- a free-standing (100) film of 8 cation layers cut from tetragonal (P42/nmc) ZrO2, indexed on a 3.6 × 3.6 × 5.2 Å cell, at +3% biaxial strain, bare: r2SCAN+rVV10 (remark: not checked against measurements; the film left that phase as it relaxed, and what it became depends on the search) layer-averaged bond length for cation layer 1 (layer 1 outermost, both faces averaged) 2.121 angstrom, layer-averaged bond length for cation layer 2 (layer 1 outermost, both faces averaged) 2.144 angstrom, layer-averaged bond length for cation layer 3 (layer 1 outermost, both faces averaged) 2.118 angstrom, layer-averaged bond length for cation layer 4 (layer 1 outermost, both faces averaged) 2.128 angstrom